Calculated properties

With DFT (r2SCAN), we obtain for GaNiMnNb [No. 216] a density of states within about 0.4 eV of the Fermi level of 0.765 states/eV per atom. With r2SCAN+rVV10, we obtain for neutral Al_i in ordered Ga0.875Al0.125As0.875Sb0.125 [No. 160] (relative to the pure elements, supercell of 48 atoms) (remark: doubtful: it includes the strain energy of another functional's geometry) a defect formation energy of 2.35 eV. Calculations on CrAuTe2(11-20) surface [No. 166] (thickness t = 7.9 Å) with PET-OMat-S (machine-learned potential) yield a surface energy of 0.38 J/m2. With r2SCAN+rVV10, we obtain for a neutral Ni vacancy (next to 4 Cu and 8 Ni) in Ni3Cu4 [I4/mmm] (35-atom cell, Cu-rich) (remark: doubtful: it includes the strain energy of another functional's geometry) a defect formation energy of 1.69 eV. With hybrid DFT (HSE06), we obtain for AlGa4La(110) surface [No. 63] (thickness t = 8.6 Å) (remark: doubtful) a density of states within about 0.2 eV of the Fermi level of 0.188 states/eV per atom. With DFT (r2SCAN), we obtain for Ag_Rh in AuRhV3 [No. 107] (substitution level 1/5) a substitution energy of 1.34 eV. Calculations on Ca4Sb2N(100) surface [No. 139] (thickness t = 7.1 Å) with r2SCAN+SOC yield a work function of 3.43 eV. Calculations on TlPbCsCl6(11-20) surface [No. 149] (thickness t = 10.8 Å) with DFT (r2SCAN) yield a mean distance to the nearest neighbour of 2.664 Å, a distance between the film's outermost nuclei of 10.51 Å and a shortest distance between two atoms of 2.407 Å. Calculations on Cu2Au3(001) surface [No. 71] (thickness t = 7.5 Å) with DFT (PBEsol) (remark: doubtful) yield a work function of 4.99 eV. With r2SCAN+rVV10, we obtain for a neutral Rh-on-Ti antisite in TiWRh3Co3 [P-4m2] (32-atom cell, from the pure elements) a defect formation energy of 3.43 eV. With HSE06+D3(BJ), we obtain for a sheet of WMo2ReSe8 [Pm] (1 layer) a work function of 3.87 eV. Calculations on a film, in (10-10) orientation, of InNi2Mg (thickness t ≈ 11 Å (ordered-cell indices), Al substitution at the outermost In sites) with DFT (r2SCAN) yield a calculated band gap of 0.00 eV.